| formula | space group | system | theory | remark | result |
|---|---|---|---|---|---|
| carbon | No. 227 | iridium at a substitutional site, total magnetization (μB): 0 for q = +1, 1 for q = 0 | HISS | such values missed their lab check | Franck–Condon relaxation energy in charge state +1 after a vertical transition from charge state 0 0.35 eV; Huang–Rhys factor for lattice relaxation after the charge-state change 0 → +1, evaluated in charge state +1 11; effective phonon energy at charge +1, +1/0 configuration coordinate 31 meV; Franck–Condon relaxation energy in charge state 0 after a vertical transition from charge state +1 0.31 eV; Huang–Rhys factor for lattice relaxation after the charge-state change +1 → 0, evaluated in charge state 0 11; effective phonon energy at charge 0, +1/0 configuration coordinate 29 meV |
| (100) germanium with a 2×1 dimer reconstruction and every dimer atom singly H-terminated | - | etch step (*Ge)2(*GeH)Ge(OH) + H2O(g) + NH3(g) → (*Ge)(*GeH)Ge(OH)2 + *GeH + NH3(g) (H2O breaking the Ge-Ge back bond, with NH3 as the proton's relay), supercell cross-section 1.28 nm² | HSE06-D3(BJ)//r2SCAN+rVV10 with a ωB97M-V cluster correction | not checked against measurements | co-adsorption energy of the two reactant molecules (negative if bound) -0.98 eV; ΔE_rxn with reactants and products at infinite separation 0.45 eV; relative energy of the adsorbed product state (separated reactants = 0) 0.03 eV; energy required to desorb the volatile reaction product 0.42 eV |